* NH3* on NH-precovered Mo(110), 7.1 NH nm⁻², 1.12 nm² surface supercell: optB88-vdW//rev-vdW-DF2 (remark: the same calculation in rev-vdW-DF2 missed its lab check on clean surfaces; the layer rearranges into a lower form than its reference; the search may have missed a lower arrangement of the layer) energy of adsorption (negative = exothermic) -0.73 eV, adsorption energy difference from the bare surface (positive if weaker) 0.39 eV
* Ni(tmeda)Cl2 adsorbed on Ni(111), tmeda: tetramethylethylenediamine: r2SCAN+rVV10//rev-vdW-DF2 (remark: the same calculation in rev-vdW-DF2 missed its lab check; may be bound too weakly, as this method favours another spin; some starts fell apart, so it may be short-lived) energy of adsorption (negative = exothermic) -2.38 eV, energy of formation from Ni(s), CH4(g), NH3(g), HCl(g) and H2(g) 2.69 eV
* SiMeCl3 adsorbed on fluorinated monoclinic HfO2(-111), with 18.3 F per nm², coverage 0.76 per nm², intact: RPBE-D3//r2SCAN+rVV10 (remark: not checked against measurements; the surface is metastable, as it has a lower form) adsorption energy, defined as E(adsorbate/surface) − E(surface) − E(free adsorbate) -0.41 eV
* CH4 adsorbed on the CH3-precovered Al-terminated θ-CuAl2(001) surface (8.2 CH3/nm²), 1.46 nm² surface supercell: rev-vdW-DF2 (remark: this method missed its lab check on clean surfaces) energy of adsorption (negative = exothermic) -0.13 eV, adsorption energy difference from the bare surface (positive if weaker) -0.01 eV
* β-Si3N4(0001) surface bearing 6.0 NH2 and 6.0 NH per nm², with adsorbed O3, intact molecule, surface coverage 0.67 nm^-2: RPBE-D3//r2SCAN+rVV10 (remark: not checked against measurements; the gap nearly closes, so it's sensitive to the cell and method; at best metastable, as a reacted form is lower in r2SCAN+rVV10) adsorption energy, defined as E(adsorbate/surface) − E(surface) − E(free adsorbate) -0.62 eV
* HI on Si-terminated Mo5Si3(110): RPBE//rev-vdW-DF2 (remark: the same calculation in rev-vdW-DF2 missed its lab check; some starts fell apart, so it may be short-lived) energy of adsorption (negative = exothermic) 0.12 eV
* SiI2(ads) on the mixed Si–Ti termination of C54-TiSi2(131) (unit cell edges a < b < c): RPBE//rev-vdW-DF2 (remark: the same calculation in rev-vdW-DF2 missed its lab check; some starts fell apart, so it may be short-lived) energy of adsorption (negative = exothermic) -2.15 eV, formation energy referenced to gas-phase HI, SiH4 and H2 -2.18 eV
* O2 coadsorbed with acac on Ru(0001) (acac preadsorbed at 1.9 nm⁻²), 1.59 nm² cell, acac: acetylacetonate: rev-vdW-DF2 (remark: this method missed its lab check on clean surfaces; an adsorbed state may be short-lived) energy of adsorption (negative = exothermic) -2.49 eV
* atomic F adsorbed on Si-terminated hexagonal MoSi2(10-11): RPBE//rev-vdW-DF2 (remark: the same calculation in rev-vdW-DF2 missed its lab check) energy of adsorption (negative = exothermic) -4.66 eV, reaction energy of formation from gaseous HF and gaseous H2 -0.98 eV
* GeCl4 adsorbed on amorphous Al2O3 with 7.2 OH per nm², coverage 0.90 per nm², intact: ωB97M-V//r2SCAN+rVV10 (remark: not checked against measurements; one small patch, and a learned potential made the glass; the surface is metastable, as it has a lower form; a bond of the surface opens) adsorption energy, defined as E(adsorbate/surface) − E(surface) − E(free adsorbate) -0.95 eV
* AlF adsorbed on IrAl(110) exposing both Al and Ir atoms: RPBE//rev-vdW-DF2 (remark: the same calculation in rev-vdW-DF2 missed its lab check) energy of adsorption (negative = exothermic) -2.90 eV, formation energy relative to Al(s), HF(g) and H2(g) -2.84 eV
* SiCl4 adsorbed on the hydroxylated monoclinic ZrO2 (-111) surface (4.5 bridging OH/nm²), intact molecule, surface coverage 0.75 nm^-2: rev-vdW-DF2//r2SCAN+rVV10 (remark: not checked against measurements; partly dissociated, with a bond stretched by over 18%; a bond of the surface opens) adsorption energy, defined as E(adsorbate/surface) − E(surface) − E(free adsorbate) -1.88 eV
* HfCl4 on the siloxane-terminated α-quartz SiO2(0001) surface, intact molecule, surface coverage 0.70 nm^-2: r2SCAN+rVV10 (remark: not checked against measurements) adsorption energy, defined as E(adsorbate/surface) − E(surface) − E(free adsorbate) -0.39 eV
* Hf(OtBu)4 adsorbed on bare TiN(100), coverage 0.56 per nm², intact: rev-vdW-DF2 (remark: the same calculation in r2SCAN+rVV10 missed its lab check) adsorption energy, defined as E(adsorbate/surface) − E(surface) − E(free adsorbate) -2.95 eV
* iPr-dad adsorbed on Ni/Si-terminated NiSi(111), iPr-dad: 1,4-diisopropyl-1,4-diazabutadiene: rev-vdW-DF2 (remark: this method missed its lab check; the surface itself rearranges) energy of adsorption (negative = exothermic) -3.49 eV, formation energy referenced to gas-phase CH4, NH3 and H2 4.80 eV
* Hf(NMe2)4 adsorbed on AlN(0001), with NH2 on three in four of the top Al atoms and NH3 on the rest, intact molecule, surface coverage 1.00 nm^-2: r2SCAN+rVV10 (remark: not checked against measurements; the slab has an unscreened polarization field) adsorption energy, defined as E(adsorbate/surface) − E(surface) − E(free adsorbate) -0.77 eV